wurtzite GaN in P63mc, B on Ga's site next to interstitial Be, charge 0, C1 but nearly Cs symmetry, local vibrational mode: the 3rd highest of 13 by RPBE at r2SCAN's lattice => harm. freq. 936 cm^-1
uncovered (111) face of rhodium, band of the in-plane vibration of H bonded to three Rh (the lower in wavenumber of 2 such; one mode per cell) at the reacting site before the step Me* + H* → CH4 (earlier: CH4 dissociates at a bond to H), cell area 1.0 nm² by rev-vdW-DF2 (remark: such values missed their lab check in r2SCAN+rVV10) => harm. freq. 722 cm^-1
bare Ru(0001), band of the rock of CH2 bonded to N and Ru (mixed with the twist of CH2 bonded to N and Ru; one mode per cell) at the reacting site after the step NMe2* → MeN=CH2* + H* (earlier: NMe2 is adsorbed alone), 1.0 nm² cell by rev-vdW-DF2 (remark: such values missed their lab check in r2SCAN+rVV10; the product may have lower forms) => harm. freq. 614 cm^-1
uncovered (110) face of molybdenum, band of the up-and-down vibration of H bonded to three Mo (mixed with the in-plane vibration of H bonded to three Mo; one mode per cell) at the reacting site before the step C5H5* + H* → CpH (earlier: CpH dissociates at a bond to H), cell area 1.1 nm² by r2SCAN+rVV10 (remark: such values missed their lab check in r2SCAN+rVV10) => harm. freq. 1160 cm^-1, harmonic frequency of the deuterated isotopologue (D replacing H) 820 cm^-1
hydroxylated α-cristobalite SiO₂(101) (single silanols, 4.9 OH/nm²), band of the Si-O stretch of O bonded to Hf and Si (one mode per cell) at the reacting site after the step Hf-O-H* + Ti(OMe)4 → Hf-O-Ti(OMe)3* + MeOH (earlier: HfCl4 binds at O-H and loses Cl as HCl, then H2O replaces the grafted group's Cl with OH, releasing HCl (three times)), cell area 1.6 nm² by r2SCAN+rVV10 (remark: such values missed their lab check in r2SCAN+rVV10; the product may have lower forms) => harm. freq. 1045 cm^-1, harmonic frequency of the deuterated isotopologue (D replacing H) 1048 cm^-1
monoclinic zirconia, Al-Si pair (Al_Zr–Si_Zr), charge -1, C1 symmetry, local vibrational mode: the 2nd highest of 3 by HSE06 at r2SCAN's lattice (remark: its lab check passed, but had no case like this) => harmonic wavenumber for a supercell of 72 lattice sites with single-k-point sampling 912 cm^-1
zinc-blende AlAs in F-43m, Be on Al's site next to Si on Al's site, charge 0, Cs symmetry, local vibrational mode: the 2nd highest of 3 by RPBE at r2SCAN's lattice => harmonic wavenumber for a supercell of 64 lattice sites with single-k-point sampling 484 cm^-1
4H-silicon carbide in No. 186, Cl-P pair (Cl_C–P_C), 4H polytype, charge 0, Cs symmetry, local vibrational mode: the 3rd highest of 3, in a phonon gap by r2SCAN (remark: its lab check passed, but had no case like this) => harm. freq. 649 cm^-1